Computed values

PBE0-D3(BJ)//ωB97X-D3(BJ) predicts that the abstraction reaction MoF6 + H → MoF5 + HF in the gas phase (remark: the same calculation in ωB97M-V missed its lab check on transition metals' reaction enthalpies) has a reaction enthalpy at 298 K of -196.6 kJ/mol.
RPBE ΔSCF on r2SCAN+rVV10 geometries gives a C atom (in C3H9Si; bonded to 3 H and Si; C-Si 1.92 Å) of reacted SiMe3Cl (split into C3H9Si (on Ta) and Cl (on Ta)) on bare cubic TaN(100), distorted (coverage 0.65 per nm²) (remark: its lab check passed, but had no case like this; the thin slab distorts; the surface is metastable, as it has a lower form; the slab is probably too thin, so it may be 0.4 eV off; other products may be lower) a core-level C 1s binding energy (from the Fermi level, calibrated to one measured line) of 284.34 eV.